Calculated properties

## amorphous InGaZnO4, O atom (bonded to 1 In, 1 Ga and 1 Zn; 2.85 Å from the defect) at interstitial H (charge -1; as H on metal; nearest metals Ga at 1.8 Å, In at 2.0 Å, Zn at 2.3 Å, Ga at 2.9 Å and In at 3.2 Å)
LAK on r²SCAN geometries results
remark: such values missed their lab check; a learned potential made the glass; usually not the lowest form at this charge; includes a lasting rearrangement of the glass
¹⁷O quadrupolar coupling constant C_Q: -3.18 MHz